First-principles data

According to DD-r2SCAN, a pair made of a F interstitial and a Fe-for-Ga substitution in gallium nitride (GaN) (total magnetic moment 3 μB for q = +1 and 4 μB for q = 0, metastable configuration at q = +1) (remark: the same atoms are lower as another defect; the pair isn't bound at some charges; such values missed their lab check) has an effective vibrational energy ħΩ of the charge +1 state along the +1/0 configuration coordinate of 28 meV, a Franck–Condon relaxation energy in charge state 0 after a vertical transition from charge state +1 of 0.50 eV, a HR factor, q = 0, starting at the q = +1 geometry of 11, an effective vibrational energy ħΩ of the charge 0 state along the +1/0 configuration coordinate of 38 meV and a full width at half maximum of the emission band at 0 K for electron capture at charge +1 of 0.41 eV.
According to HISS, Y on Hf's site in HfSiO4 [I41/amd] (net spin 1 μB at charge 0 and 0 μB at charge -1) (remark: such values missed their lab check) has an effective vibrational energy ħΩ of the charge 0 state along the 0/-1 configuration coordinate of 29 meV, a Franck–Condon relaxation energy in charge state -1 after a vertical transition from charge state 0 of 1.82 eV, a HR factor, q = -1, starting at the q = 0 geometry of 50, an effective vibrational energy ħΩ of the charge -1 state along the 0/-1 configuration coordinate of 33 meV and a full width at half maximum of the emission band at 0 K for electron capture at charge 0 of 0.65 eV.
According to DFT-HSE06, Ca on Ga's site next to a vacancy of O in beta-Ga2O3 [C2/m] (on the O site with 3 Ga neighbours at a mean 1.91 Å and the Ga site with 6 O neighbours at a mean 2.00 Å, net spin 1 μB at charge +2 and 0 μB at charge +1, in a metastable form at charge +2) (remark: such values missed their lab check) has an effective vibrational energy ħΩ of the charge +2 state along the +2/+1 configuration coordinate of 28 meV, a Franck–Condon relaxation energy in charge state +1 after a vertical transition from charge state +2 of 1.31 eV, a HR factor, q = +1, starting at the q = +2 geometry of 33, an effective vibrational energy ħΩ of the charge +1 state along the +2/+1 configuration coordinate of 34 meV and a full width at half maximum of the emission band at 0 K for electron capture at charge +2 of 0.56 eV.
According to DD-r2SCAN, a pair made of an In-for-Hf substitution and a F-for-O substitution in monoclinic hafnium oxide (oxygen site having 3 hafnium neighbours, mean distance 2.08 Å, excess of spin-up over spin-down worth 1 μB at charge +1 and 0 μB at charge 0) (remark: such values missed their lab check) has an effective vibrational energy ħΩ of the charge +1 state along the +1/0 configuration coordinate of 27 meV, a Franck–Condon relaxation energy in charge state 0 after a vertical transition from charge state +1 of 1.34 eV, a HR factor, q = 0, starting at the q = +1 geometry of 39, an effective vibrational energy ħΩ of the charge 0 state along the +1/0 configuration coordinate of 30 meV and a full width at half maximum of the emission band at 0 K for electron capture at charge +1 of 0.54 eV.
According to DD-r2SCAN, a Si-for-Hf substitution in ordered Hf₀.₅Zr₀.₅O₂ [Pc] (μ_tot(q = +1) = 1 μB, μ_tot(q = 0) = 0 μB) (remark: it has rearranged away from the named sites; such values missed their lab check) has an effective vibrational energy ħΩ of the charge +1 state along the +1/0 configuration coordinate of 30 meV, a Franck–Condon relaxation energy in charge state 0 after a vertical transition from charge state +1 of 1.61 eV, a HR factor, q = 0, starting at the q = +1 geometry of 49, an effective vibrational energy ħΩ of the charge 0 state along the +1/0 configuration coordinate of 29 meV and a full width at half maximum of the emission band at 0 K for electron capture at charge +1 of 0.59 eV.
At the DFT-HSE06 level, a pair made of a Mg-for-Si substitution and a F-for-O substitution in α-quartz silica [P3₂21] (μ_tot(q = +1) = 0 μB, μ_tot(q = 0) = 1 μB) (remark: it has rearranged away from the named sites; one vibration describes it poorly; such values missed their lab check) shows an effective vibrational energy ħΩ of the charge +1 state along the +1/0 configuration coordinate of 51 meV, a HR factor, q = 0, starting at the q = +1 geometry of 200 and an effective vibrational energy ħΩ of the charge 0 state along the +1/0 configuration coordinate of 27 meV.
At the DFT-HSE06 level, an Y-for-Ti substitution in anatase titanium dioxide [I4₁/amd] (μ_tot(q = 0) = 1 μB, μ_tot(q = -1) = 0 μB) (remark: the same atoms are lower as another defect; such values missed their lab check) shows an effective vibrational energy ħΩ of the charge 0 state along the 0/-1 configuration coordinate of 35 meV, a Franck–Condon relaxation energy in charge state -1 after a vertical transition from charge state 0 of 1.56 eV, a HR factor, q = -1, starting at the q = 0 geometry of 37, an effective vibrational energy ħΩ of the charge -1 state along the 0/-1 configuration coordinate of 38 meV and a full width at half maximum of the emission band at 0 K for electron capture at charge 0 of 0.60 eV.
At the HISS level, O on As's site next to interstitial H in zinc-blende GaAs [F-43m] (net spin 1 μB at charge +1 and 0 μB at charge 0, in a metastable form at charge 0) (remark: one charge is never the lowest (negative U); it has rearranged away from the named sites; one vibration describes it poorly; such values missed their lab check) shows an effective vibrational energy ħΩ of the charge +1 state along the +1/0 configuration coordinate of 13 meV, a HR factor, q = 0, starting at the q = +1 geometry of 43, an effective vibrational energy ħΩ of the charge 0 state along the +1/0 configuration coordinate of 13 meV and a full width at half maximum of the emission band at 0 K for electron capture at charge +1 of 0.10 eV.